First-principles data

## monoclinic HfO<sub>2</sub>, titanium-on-hafnium substitution (TiHf), charge -2, spin 1, about C1 symmetry, nucleus: O with 3 Hf at 2.09 to 2.21 Å and 1 Ti at 2.26 Å, 2.26 Å from the atom with the most spin
HSE results
isotropic ¹⁷O hyperfine coupling a: 1.31 MHz
axial ¹⁷O hyperfine coupling b (A∥ = a + 2b): -1.23 MHz
quadrupole coupling eQVzz/h of ¹⁷O: 0.38 MHz
field-gradient asymmetry η: 0.33
net spin on the atom (in its Voronoi cell): 0.039 electrons
net p spin on the atom (in its PAW sphere): 0.003 electrons

## alpha-quartz SiO<sub>2</sub>, complex of a phosphorus-on-silicon substitution and an arsenic-on-silicon substitution (PSi–AsSi), charge -1, spin 1/2, about C1 symmetry, nucleus: O with 1 P at 1.45 Å, 2.76 Å from the atom with the most spin
PBEsol on HSE06 geometries results
remark: this charge is never the stable one
isotropic ¹⁷O hyperfine coupling a: -52.1 MHz
axial ¹⁷O hyperfine coupling b (A∥ = a + 2b): -3.16 MHz
quadrupole coupling eQVzz/h of ¹⁷O: -3.92 MHz
net spin on the atom (in its Voronoi cell): 0.047 electrons